Simulation summary

r2SCAN+rVV10 predicts that the reaction Ti(NMe2)4 → Ti(NMe2)3* + NMe2* (Ti(NMe2)4 = tetrakis(dimethylamido)titanium) on bare ruthenium(0001) (1.01 nm² supercell) (remark: this method missed its lab check on barriers; crowded by its periodic images) has an activation barrier (from the adsorbed state) of 0.75 eV.
optB88-vdW//r2SCAN+rVV10 gives MoOCl4 adsorbed on a full inhibitor layer of butylphosphonic acid (bound by BuPO3H2 → PC4H10O3* + ½ H2; 5.9 per nm²), less one molecule per cell, on bare molybdenum(110) (1.54 nm² supercell) (remark: not checked against measurements; the adsorbed precursor is ionized, so this holds only at about one per cell; the reference layer relaxed to a lower form) a molecular adsorption energy (negative if bound) of -2.47 eV.
rev-vdW-DF2 gives H-for-Se substitution in a freestanding 1T-phase SnSe2 monolayer a most stable charge with Fermi level in mid gap of 1 e.
RPBE//r2SCAN+rVV10 gives the reaction In (adatom) + Ge (top layer) → In (top layer) + Ge (adatom) (an adatom's exchange into the top layer) on clean Si(001)-(2×1) capped with a single atomic layer of Ge (2.36 nm² surface cell) (remark: not checked against measurements) a reaction energy of 1.03 eV and a reaction energy (to the product, at the best site found) of 0.76 eV.
r2SCAN with semicore states predicts that an O atom (bonded to 2 In and 1 Ga at 1.86 to 2.18 Å) in a-In–Ga–Zn–O with cation ratio In:Ga:Zn = 2:1:1 (undefected host, quenched structure no. 6) (remark: such values missed their lab check; a learned potential made the glass) has a quadrupole coupling C_Q of ¹⁷O of 4.96 MHz.
CCSD(T)//ωB97X-D3(BJ) gives the abstraction reaction RuCl4 + H → RuCl3 + HCl in the gas phase (remark: the same calculation in ωB97M-V missed its lab check on transition metals' reaction enthalpies; a ground state's spin is unsure) a reaction enthalpy at 298 K of -202.9 kJ/mol.
HSE06 ΔSCF on r2SCAN+rVV10 geometries gives a surface Zn atom (bonded to 4 O; 1.2 Å below the adsorbate-free surface's top heavy atom; one of 3 alike) beside the adsorbed product of the step O-H* + InMe3 → O-InMe2* + CH4 on hydroxylated wurtzite ZnO(0001), with 5.6 bridging OH per nm² (coverage 0.92 per nm²) (remark: its lab check passed, but had no case like this; the slab has an unscreened polarization field; the slab's own field lowers the top's lines by roughly 0.2 eV against the substrate's; the product may have lower forms) a core-level Zn 2p3/2 binding-energy shift (relative to the substrate's own line) of 0.69 eV.
r2SCAN+rVV10 predicts that BuSH adsorbed on bare NiAl(110) (associative (non-dissociative) adsorption at 1.08 nm⁻²) has a shortest bond from adsorbate S to surface Ni of 2.25 Å and a largest change in S-C bond length on adsorption of 0.021 Å.
B3LYP-D4/C-PCM with 12 explicit outer waters gives aqueous-phase [La(C2H4NO2)(H2O)8]2+ (tricapped trigonal prismatic, singlet, ligand bound by 1 carboxyl O; ligand, in any protonation state: glycinate) a mean bond length from La to the ligand's carboxyl O of 2.526 Å, a mean bond length from La to water of 2.694 Å, a number of hydrogen bonds donated to the outer waters of 14 and a number of hydrogen bonds accepted from the outer waters of 6.
HSE06-D3(BJ)//r2SCAN+rVV10 gives the etch step (*O)Si(CH3)3 + HCl(g) + H2O(g) → (*O)SiCl(CH3)2 + CH4(g) + H2O(g) (HCl replacing CH3, with H2O as the proton's relay) on α-cristobalite SiO2(101) surface with 2.4 trimethylsiloxy groups/nm² and 2.4 OH/nm² (1.63 nm² surface cell) (remark: not checked against measurements) a co-adsorption energy of both molecules before reaction (negative if bound) of -1.22 eV, a reaction energy (from the separated reactants to the separated products) of -1.24 eV, a reaction energy (from the separated reactants to the adsorbed products, before desorption) of -1.73 eV and a desorption energy of both gaseous products of 0.49 eV.
r²SCAN gives a gallium–oxygen divacancy (Vac_Ga–Vac_O) in ZnGaInO4 in P2/m, No. 10 (cation-ordered structure, O site coordinated by 2 Ga + 2 Zn (mean distance 1.99 Å), total magnetic moment 2 μB for q = +1 and 1 μB for q = 0) (remark: one charge is never the lowest (negative U); such values missed their lab check) a relaxation energy (charge +1, from the geometry of charge 0) of 0.37 eV, a Huang Rhys factor (charge +1, from the geometry of charge 0) of 7.8, an effective phonon energy (charge +1, along the +1/0 configuration coordinate) of 28 meV, a relaxation energy (charge 0, from the geometry of charge +1) of 0.41 eV, a Huang Rhys factor (charge 0, from the geometry of charge +1) of 8.5 and an effective phonon energy (charge 0, along the +1/0 configuration coordinate) of 31 meV.
PBE0-D3(BJ)//ωB97X-D3(BJ) gives the HfCl4⁻ + CO⁺ ion-pair channel of gas-phase HfCl4(CO) under electron impact (remark: not checked against measurements) a thermochemical threshold energy at 0 K of 13.13 eV.
r2SCAN+rVV10//rev-vdW-DF2 predicts that Co(CH2CHCH)(CO)3 adsorbed on Si-terminated CoSi2(111) (remark: the same calculation in rev-vdW-DF2 missed its lab check) has a formation energy (against Co(s), CH4(g), H2O(g) and H2(g)) of 8.50 eV.
TASK on r2SCAN geometries gives ZnO (P63mc) at a doping level of 1.2×10²¹ cm⁻³ (2.78% substitution of Zn by Mo) (neutral dopants in a periodic supercell, lattice constants fixed at the undoped r2SCAN values, 3m site symmetry, without SOC) (remark: not checked against measurements; the mass is rough, as the band is strongly mixed; dopant states pin the Fermi level, so the carrier count is an estimate) a band velocity relative to the undoped band's (corrected for the array's band folding, conduction band, at the level that 2 electrons per dopant would reach) of 0.87.
rev-vdW-DF2 predicts that the elementary step COOH* → CO* + OH* on TiN(100) with mixed N/Ti termination (remark: the saddle is mainly another motion than the bond's breaking) has a C-O distance in the transition state (breaking bond) of 1.43 Å, a magnitude of the transition state's imaginary frequency (rigid slab) of 79 cm-1, a net Bader charge on the adsorbate in the transition state of -0.72 e and a zero-point correction to the forward barrier of -0.03 eV.
r2SCAN with HSE06 band edges predicts that N on Ge's site in zinc-blende GeSi in F-43m (remark: this method missed its lab check) has a transition level above valence band (0/-1) of 0.83 eV and a transition level below conduction band (0/-1) of 0.26 eV.
r2SCAN with semicore states predicts that a Zn atom (bonded to 4 O at 1.96 to 1.99 Å) (the lower in coupling of 2 such) in a-InZnO (In:Zn = 1:2) (undefected host, quenched structure no. 1) (remark: such values missed their lab check; a learned potential made the glass; the sign means little, as η is near 1) has a quadrupole coupling C_Q of ⁶⁷Zn of 13.8 MHz.
optB88-vdW//r2SCAN+rVV10 predicts that the reaction Ru(tmm)(CO)3 → Ru(tmm)(CO)2* + CO (Ru(tmm)(CO)3 = tricarbonyl(trimethylenemethane)ruthenium) on amorphous TiO2 with 4.1 OH/nm² (1.46 nm² supercell) (remark: not checked against measurements; one patch of a glass that a learned potential made) has a reaction energy (from the separated reactants to the adsorbed products) of 0.34 eV, a reaction energy (from the separated reactants to the separated products) of 0.67 eV, a reaction energy (from the separated reactants to the separated products, with the surface annealed) of 0.61 eV and a desorption energy of the gaseous product of 0.34 eV.
PBE0-D3(BJ)//ωB97X-D3(BJ) gives the gas-phase dissociative ionization e⁻ + Ru(dmbd)(CO)3 → Ru(dmbd)(CO)2 + CO⁺ + 2 e⁻ (dmbd: 2,3-dimethylbutadiene) (remark: not checked against measurements) a thermochemical threshold energy at 0 K of 15.82 eV.
PBE0-D3(BJ) gives the gas-phase reaction GeH2(OMe2) → GeH2 + Me2O a Ge-O distance to the leaving ligand in the reactant of 2.166 Å, a total Wiberg-Mayer bond order to the leaving ligand of 0.37, a relaxed force constant of the bond that breaks of 66 N/m, a Bader charge on the leaving ligand in the reactant of 0.05 e and an electronic dissociation energy to unrelaxed fragments of 82 kJ/mol.
HISS gives interstitial O near the interface of amorphous HfO2 on amorphous InGaZnO4 (0.5 Å into the amorphous HfO2 from interface 1, bonded to 1 O + 1 Zn at charge +2, bonded to 1 Hf + 1 In + 1 Zn at charge -2) (remark: one site in one model; a broken-symmetry spin state; its depth differs with its charge; the same calculation in HSE06 missed its lab check) an effective correlation energy U (charge +1) of 0.78 eV.
HISS predicts that molybdenum replacing zirconium in monoclinic ZrO2 in P2_1/c, No. 14 (total magnetization (μB): 1 for q = +1, 2 for q = 0) (remark: such values missed their lab check) has an emission width at 0 K (electron capture at charge +1) of 0.63 eV.
LAK + Boltzmann transport predicts that ideal flat LaSi2(100) surface in the ThSi2-type phase, free of adsorbates (primitive surface mesh) (remark: the same calculation in r2SCAN missed its lab check on pure metals; a lower electronic state was found but not used) has a diffuseness 1 - p of electron scattering (share of drift momentum lost, 0 if specular) of 0.471, an added resistivity times thickness per surface of a thick film (averaged over current directions) of 13.36 μΩ cm nm, an added resistivity times thickness per surface of a thick film (current along [010]) of 8.63 μΩ cm nm, an added resistivity times thickness per surface of a thick film (current along [001]) of 18.10 μΩ cm nm, a diffuseness 1 - p of electron scattering (share of drift momentum lost, 0 if specular) (before relaxation) of 0.537 and an added resistivity times thickness per surface of a thick film (if it were fully diffuse) of 28.38 μΩ cm nm.
rev-vdW-DF2 predicts that AlBr2I on Al-terminated Al3Ti(110) has a zero-point energy change on adsorption of 0 eV, a net Bader charge on the adsorbate of -1.20 e, a work function change on adsorption (one adsorbate per 1.4 nm²) of 0.52 eV and a highest harmonic wavenumber of the adsorbate of 296 cm-1.